Simulation summary

[PBE] K5 Li1 Se3 (space group #189), at 2 GPa: volumetric change = -12.16 %
[PBE+D3(BJ)] F1 P1 W1 (space group #187), at 3 GPa: volumetric change = -4.314 %
[PBEsol] lithium bismuthate (space group #167), at 4 GPa: volumetric change = -3.174 %
[PBEsol] Si5 Sn7 (space group #156), at 0.5 GPa: volumetric change = -0.894 %
[PBE] β-cristobalite silicon(IV) oxide (space group #122), at 5 GPa: volumetric change = -15.85 %
[PBE+D3(BJ)] Br1 Cu2 P1 (space group #187), at 4 GPa: volumetric change = -7.419 %
[r²SCAN] tin antimonide (space group #191), at 1.5 GPa: volumetric change = -2.604 %
[PBE] Al1 Ga2 N3 (space group #156), at 3 GPa: volumetric change = -1.608 %
[r²SCAN] C1 Ge2 Si2 Sn1 (space group #156), at 10 GPa: volumetric change = -9.096 %
[PBEsol] ordered YIn0.5Ga0.5O3 (space group #187), at 4 GPa: volumetric change = -2.296 %
[PBE] Cs2 Ge1 I6 Pb1 (space group #123), at 1.5 GPa: volumetric change = -7.529 %
[PBEsol] CaAl2ZrO6 (space group R32), at 1.5 GPa: volumetric change = -0.763 %